Calculated properties

TaNiAl2 (space group I4/mmm, No. 139), under 4.5 GPa | optB88-vdW | density of states within about 0.2 eV of the Fermi level 0.824 states/eV per atom | mean Fermi velocity 2.664 10⁵ m/s